Simulation summary

[DFT-HSE06] LuAlB2O6 in R-3, rhombohedral, +2.4% biaxial strain in the (0001) plane: perpendicular strain ε_⊥ along the (0001) normal = -2.055 %
[DFT-r2SCAN] LaFe2Sn in P6_3/mmc, hexagonal (remark: doubtful): volume = 22.2 Å³/atom